Simulation summary

GGA-PBEsol gives Co diffusion along the Σ27 (115)[1-10] symmetric tilt grain boundary in fcc Cu (remark: the same calculation in r2SCAN missed its lab check) an activation energy for migration of the Co–vacancy pair on Cu sites along [1-10] of 0.57 eV, an activation energy for migration of the Co–vacancy pair on Cu sites along [55-2] of 0.81 eV and a migration energy of the Co interstitial or interstitialcy along [1-10] of 0.41 eV.